First-principles data

When gaseous tBu (name: tert-butyl radical) is calculated with G0W0@ωB97X-D3(BJ)//ωB97X-D3(BJ) (remark: not checked against measurements), the binding energy of occupied level 7, counted from the highest, with levels of like energy grouped is 15.2 eV, the binding energy of occupied level 8, counted from the highest, with levels of like energy grouped is 15.5 eV, the binding energy of occupied level 9, counted from the highest, with levels of like energy grouped is 17.5 eV, the binding energy of occupied level 10, counted from the highest, with levels of like energy grouped is 18.1 eV, the binding energy of occupied level 11, counted from the highest, with levels of like energy grouped is 22.5 eV and the binding energy of occupied level 12, counted from the highest, with levels of like energy grouped is 25.2 eV. When the reaction Ti(cyclo[CCHCHCHCH])Cl3* → TiCl3* + cyclo[CCHCHCHCH]* on Si-terminated C49-TiSi2(021) (axes a < c < b) is calculated with harmonic transition-state theory on r²SCAN+rVV10//rev-vdW-DF2 (remark: the same calculation in rev-vdW-DF2 missed its lab check on barriers; the surface itself rearranges; the saddle has no imaginary mode on a rigid slab; a much lower path may exist; DFT didn't follow the whole path), the log10 of the site-normalized backward rate constant in s⁻¹ at unit coverages, 300 °C is 2.7.